Computed values

Within r2SCAN + Boltzmann transport with a constant mean free path, PbNb3S6 (space group P63/mcm) (r2SCAN structure) (remark: not checked against measurements) is found to have a transverse orbital magnetoresistance ratio averaged over three axes for field times mean free path of 100 T nm of 0.92 %, a transverse orbital magnetoresistance ratio averaged over three axes for field times mean free path of 1000 T nm of 30 %, an orbital Δρ/ρ (B ∥ I, three-axis average, Bℓ = 100 T nm) of 0.18 % and an orbital Δρ/ρ (B ∥ I, three-axis average, Bℓ = 1000 T nm) of 0.93 %.
Rh2LiGe (space group #225) (structure optimized with r2SCAN) was studied in PBEsol + Boltzmann transport with a constant mean free path (remark: not checked against measurements), where its transverse orbital magnetoresistance ratio averaged over three axes for field times mean free path of 100 T nm equals 0.31 %, its transverse orbital magnetoresistance ratio averaged over three axes for field times mean free path of 1000 T nm equals 15 %, its orbital Δρ/ρ (B ∥ I, three-axis average, Bℓ = 100 T nm) equals 0.083 % and its orbital Δρ/ρ (B ∥ I, three-axis average, Bℓ = 1000 T nm) equals 2.3 %.